Simulation summary

1. bare Ir(111), Cl atom (bonded to 3 Ir of the surface; one of 2 alike) of the adsorbed product of the step MoO2Cl* → MoO2* + Cl* (earlier: MoO2Cl2 dissociates at its bond to Cl), coverage 0.98 per nm²: r²SCAN+rVV10 (remark: the product may have lower forms) shortest Cl–Ir bond length to the surface 2.47 Å, longest Cl–Ir bond length to the surface 2.51 Å, z coordinate relative to the highest non-hydrogen atom of the slab without adsorbate 1.9 Å